Relaxed structures from a DFT study of the aqueous cleavage of the Si-Si bond of SiF2-Si on an edge of a ten-atom cage cut from silicon and capped with H, as on a (100) face (a cluster model of silicon) by HF with H3O⁺; 3 further explicit waters, its parts already together

They can include metastable forms and fragments. Learned potentials proposed many of the starting structures.

The reactants' complex (3 F, 24 H, 4 O and 10 Si atoms, charge +1, singlet), relaxed in B3LYP-D4 in a continuum of water:
41
pbc="F F F"
F -0.932 -1.865 1.074
Si -1.117 -0.551 0.112
F -2.146 0.368 1.002
Si 0.934 0.56 -0.115
Si 2.36 -0.926 -1.247
Si 1.409 -1.525 -3.309
Si 1.052 0.41 -4.592
Si -0.424 1.853 -3.472
Si 0.509 2.475 -1.408
Si -2.48 0.768 -3.14
Si -2.153 -1.195 -1.891
Si -0.636 -2.63 -2.972
F -1.677 -0.961 4.834
O 0.13 -1.957 3.71
O 2.077 -0.126 3.765
O -1.815 1.233 3.636
O 0.503 2.122 3.736
H 1.452 0.904 1.235
H 2.581 -2.131 -0.403
H 3.669 -0.256 -1.47
H 2.342 -2.443 -4.025
H 2.35 1.103 -4.823
H 0.48 0.036 -5.914
H -0.651 3.08 -4.29
H 1.792 3.195 -1.63
H -0.417 3.372 -0.666
H -3.43 1.659 -2.42
H -3.077 0.402 -4.453
H -3.437 -1.878 -1.57
H -0.438 -3.851 -2.145
H -1.214 -3.033 -4.282
H -0.823 1.628 3.68
H -0.804 -1.458 4.301
H 0.889 -1.306 3.714
H -0.136 -2.061 2.776
H 2.648 -0.15 2.978
H 2.678 -0.229 4.521
H -2.014 1.026 2.698
H -1.81 0.344 4.142
H 0.65 2.638 4.544
H 1.128 1.355 3.783

The products' complex (3 F, 24 H, 4 O and 10 Si atoms, charge +1, singlet), relaxed in B3LYP-D4 in a continuum of water:
41
pbc="F F F"
F 2.726 -0.675 -0.379
Si 2.279 -1.041 1.12
F 2.792 0.227 1.972
Si 0.037 -1.46 1.576
Si -0.395 -0.326 3.592
Si -1.037 1.91 3.284
Si -2.968 1.861 1.951
Si -2.389 1.173 -0.217
Si -1.4 -0.962 -0.224
Si -1.004 2.816 -1.16
Si 0.987 3.016 0.06
Si 0.599 3.323 2.357
F 3.27 -2.216 1.579
O -1.093 -3.053 -3.823
O 1.627 0.108 -2.972
O 1.639 -3.363 -0.694
O 1.297 -2.441 -3.09
H 0.002 -2.926 1.825
H -1.523 -1.031 4.263
H 0.806 -0.443 4.463
H -1.381 2.45 4.633
H -3.591 3.211 1.88
H -3.957 0.922 2.549
H -3.621 1.056 -1.051
H -0.683 -1.197 -1.5
H -2.494 -1.967 -0.119
H -1.739 4.11 -1.163
H -0.686 2.459 -2.572
H 1.812 4.143 -0.456
H 1.875 3.188 3.112
H 0.109 4.718 2.546
H -1.736 -2.375 -3.558
H 1.396 -1.422 -3.048
H 0.812 0.614 -3.125
H -1.19 -3.133 -4.786
H 1.753 1.762 -0.16
H 1.873 0.298 -2.051
H 1.425 -2.812 -2.149
H 2.473 -3.856 -0.632
H 0.953 -4.004 -0.443
H 0.345 -2.663 -3.392

The reactants' complex (3 F, 24 H, 4 O and 10 Si atoms, charge +1, singlet), relaxed in B3LYP-D4 in a continuum of water:
41
pbc="F F F"
F -3.255 0.221 0.278
Si -1.758 0.112 0.906
F -1.758 -1.411 1.53
Si -1.477 1.648 2.657
Si -1.531 3.792 1.696
Si 0.14 3.976 0.055
Si 2.239 3.571 1.026
Si 2.296 1.405 1.929
Si 0.638 1.205 3.582
Si 1.924 -0.168 0.225
Si -0.15 0.235 -0.798
Si -0.233 2.418 -1.661
F -0.789 -2.65 -4.078
O -1.456 -3.646 -0.096
O 1.408 -2.793 -3.104
O 1.048 -4.01 -0.668
O -2.627 -2.786 -2.115
H -2.569 1.456 3.652
H -2.873 4.033 1.1
H -1.301 4.8 2.766
H 0.104 5.351 -0.52
H 2.498 4.568 2.101
H 3.303 3.711 -0.006
H 3.628 1.146 2.547
H 0.645 -0.167 4.16
H 0.897 2.18 4.675
H 2.996 -0.075 -0.803
H 1.938 -1.544 0.793
H -0.463 -0.777 -1.839
H -1.56 2.649 -2.295
H 0.818 2.556 -2.705
H 0.15 -2.691 -3.661
H -0.467 -3.781 -0.303
H -1.524 -2.964 0.606
H -1.949 -3.264 -0.965
H 1.332 -3.198 -2.204
H 1.795 -1.913 -2.967
H 1.628 -3.654 0.027
H 1.264 -4.957 -0.724
H -1.98 -2.689 -2.853
H -2.967 -1.893 -1.945

An intermediate (3 F, 24 H, 4 O and 10 Si atoms, charge +1, singlet), relaxed in B3LYP-D4 in a continuum of water:
41
pbc="F F F"
F 0.483 -1.34 1.884
Si 0.975 0.028 0.903
F 2.562 -0.461 1.144
Si -0.006 1.63 2.31
Si -1.974 0.678 3.164
Si -3.358 -0.011 1.392
Si -3.891 1.871 0.091
Si -1.932 2.815 -0.8
Si -0.57 3.489 0.995
Si -0.91 1.211 -2.182
Si -0.357 -0.68 -0.909
Si -2.321 -1.592 -0.005
F 1.722 1.334 -0.143
O 3.167 0.773 -2.107
O 3.32 -2.737 -0.034
O 3.111 -1.781 -2.479
O 1.222 -3.78 0.841
H 0.909 2.027 3.421
H -2.728 1.675 3.976
H -1.661 -0.475 4.052
H -4.615 -0.594 1.948
H -4.81 1.475 -1.014
H -4.601 2.88 0.927
H -2.295 4.011 -1.616
H -1.339 4.48 1.802
H 0.651 4.177 0.493
H -1.875 0.854 -3.261
H 0.299 1.78 -2.838
H 0.329 -1.696 -1.759
H -3.28 -1.946 -1.092
H -2.027 -2.838 0.753
H 0.855 -3.024 1.351
H 2.587 1.014 -1.299
H 2.785 1.217 -2.889
H 3.129 -0.241 -2.269
H 3.284 -1.887 0.467
H 3.222 -2.472 -1.004
H 2.28 -2.048 -2.912
H 3.824 -2.07 -3.075
H 1.378 -4.488 1.487
H 2.456 -3.26 0.286

An intermediate (3 F, 24 H, 4 O and 10 Si atoms, charge +1, singlet), relaxed in B3LYP-D4 in a continuum of water:
41
pbc="F F F"
F 0.318 3.765 -0.071
Si 1.708 2.961 -0.094
F 2.788 4.158 0.039
Si 2.106 1.515 1.684
Si 1.885 -0.813 1.41
Si -0.187 -1.782 1.965
Si -1.053 -0.721 3.869
Si -1.331 1.559 3.377
Si 0.833 2.446 3.43
Si -2.322 1.879 1.268
Si -1.254 0.744 -0.501
Si -1.727 -1.439 0.226
F 1.918 2.483 -1.611
O 1.15 -0.189 -2.379
O -0.887 -2.63 -3.75
O 1.109 -2.829 -2.147
O -0.32 -0.252 -4.574
H 3.548 1.799 1.949
H 2.318 -1.175 0.036
H 2.922 -1.342 2.346
H 0.098 -3.217 2.272
H -2.363 -1.344 4.213
H -0.161 -0.883 5.053
H -2.128 2.211 4.459
H 1.514 2.114 4.712
H 0.85 3.927 3.273
H -3.752 1.47 1.45
H -2.373 3.358 1.058
H -2.344 0.95 -1.538
H -3.084 -1.775 0.764
H -1.458 -2.466 -0.829
H 0.511 0.231 -1.666
H 1.209 -1.177 -2.192
H 0.101 -0.211 -5.45
H 0.671 -0.106 -3.261
H -0.746 -1.69 -4.131
H -0.112 -2.801 -3.097
H 0.912 -3.201 -1.269
H 1.889 -3.308 -2.476
H -1.044 0.399 -4.59
H -1.713 -2.623 -3.228
